anatase TiO2, Er_Ti by r2SCAN meta-GGA => QTAIM charge of the Er atom with the defect in the -1 charge state 2.18 e
3C-silicon carbide, Er atom occupying a C lattice site by r2SCAN meta-GGA => QTAIM charge of the Er atom with the defect in the +4 charge state 1.59 e, QTAIM charge of the Er atom with the defect in the +3 charge state 1.51 e, QTAIM charge of the Er atom with the defect in the +2 charge state 1.43 e, QTAIM charge of the Er atom with the defect in the 0 charge state 1.29 e
zinc-blende GeSi [F-43m, No. 216], Er_Si by r2SCAN meta-GGA => QTAIM charge of the Er atom with the defect in the +1 charge state 1.52 e, QTAIM charge of the Er atom with the defect in the 0 charge state 1.56 e, QTAIM charge of the Er atom with the defect in the -1 charge state 1.59 e
2H-WSe2, Er_W by r²SCAN+rVV10 (remark: this charge state isn't settled) => QTAIM charge of the Er atom with the defect in the 0 charge state 1.62 e, QTAIM charge of the Er atom with the defect in the -1 charge state 1.60 e
zinc-blende InP [F-43m], Er on In's site by r²SCAN+rVV10 => QTAIM charge of the Er atom with the defect in the 0 charge state 1.76 e